Computed values

## intermediate in the aqueous cleavage of the Ge-Si bond of GeH2(SiH3)-SiH3 (a cluster model of SiGe) by water, 3 further explicit waters, in pure water, direct path with no adduct; at this point: with the bond broken and a new group on the center
B3LYP-D4/C-PCM results
Ge-Si bond distance (bond to the leaving group): 4.260 angstrom
length of the new Ge-O bond: 1.910 angstrom
new bond–leaving group bond angle: 81 degrees

## second intermediate in the aqueous cleavage of the Ge-Si bond of Ge(OSiH3)3-SiH3 (a cluster model of SiGe under its native oxide) by OH⁻, 3 further explicit waters, etchant at 1 mol/L, associative path; at this point: with the bond broken and a new group on the center
B3LYP-D4/C-PCM results
Ge-Si bond distance (bond to the leaving group): 3.945 angstrom